[r²SCAN] monoclinic Zr₃Pd₄Zn₂ (No. 12): electrons per atom (filled shells, Zr 4d) = 3.0, band centre from the Fermi level (filled shells, Zr 4d) = -2.48 eV, electrons per atom (filled shells, Pd 4d) = 9.2, band centre from the Fermi level (filled shells, Pd 4d) = -3.73 eV, electrons per atom (filled shells, Zn 3d) = 9.9, band centre from the Fermi level (filled shells, Zn 3d) = -7.51 eV
[r²SCAN+rVV10] triclinic Ba₄Si₂Te₅Se₃ (No. 1): electrons per atom (filled shells, Ba 5p) = 6.0, band centre from the valence band top (filled shells, Ba 5p) = -13.00 eV, electrons per atom (filled shells, Si 3p) = 2.5, electrons per atom (filled shells, Te 5s) = 1.8, band centre from the valence band top (filled shells, Te 5s) = -10.29 eV, electrons per atom (filled shells, Te 5p) = 4.9
[r²SCAN] tetragonal CaLa₂Sc (No. 123): electrons per atom (filled shells, La 5d) = 2.6, band centre from the Fermi level (filled shells, La 5d) = -0.97 eV, electrons per atom (filled shells, La 4f) = 0.1, band centre from the Fermi level (filled shells, La 4f) = -0.59 eV, electrons per atom (filled shells, Sc 3d) = 1.6, band centre from the Fermi level (filled shells, Sc 3d) = -0.84 eV
[r²SCAN] EuNiGe3 (I4mm): electrons per atom (filled shells, Eu 5d) = 1.9, band centre from the Fermi level (filled shells, Eu 5d) = -4.03 eV, electrons per atom (filled shells, Eu 4f) = 6.8, band centre from the Fermi level (filled shells, Eu 4f) = -0.45 eV, electrons per atom (filled shells, Ni 3d) = 8.9, band centre from the Fermi level (filled shells, Ni 3d) = -2.44 eV